Formula, Symmetry, Method, Remark, Magnetic moment per atom [μ_B/atom]
ScSnS2Br, #62, r²SCAN+rVV10, -, 0.00
YHF2, P21/m, HSE06, -, 0.00
V8GeSi9As6, #99, r²SCAN, -, 0.00
La10Os7Ir3Si10, P21, r²SCAN, -, 0.00
Mg15ZnS16, Im-3m, r²SCAN, -, 0.00
BaNi2B2, #63, r²SCAN, -, 0.00
KAgHfTe2S, #62, r²SCAN, -, 0.00
NaCdInI3Br, #62, r²SCAN, -, 0.00
MgPd2Pb2, #164, r²SCAN, -, 0.00
V4CoNi3Cu4, #99, r²SCAN, -, 0.00
rubidium bromide, #63, r²SCAN+rVV10, -, 0.00
Sr2Hf3Te2, #139, r²SCAN, -, 0.00
Sr2BeSi, #194, r²SCAN+rVV10, the magnetic order is undecided, 0.04
Cu3VSe4, P-43m, r²SCANh, -, 0.00
Cd2ZrSiN4, #7, r²SCAN, -, 0.00
Cd9Zn2InPTe11, P3m1, HSEsol, -, 0.00